Task: estimate the HSE06-D3(BJ) result for the band of the bend of OH bonded to Hf and Si (one mode per cell) at the reacting site before the step O-HfCl3* + H2 → O-HfHCl2* + HCl (earlier: HfCl4 binds at O-H and loses Cl as HCl) on hydroxylated α-cristobalite SiO<sub>2</sub>(101) (single silanols, 4.9 OH/nm²) (1.6 nm² cell) (remark: not checked against measurements).
Answer: IR intensity per cell with the field normal to the surface 140 km/mol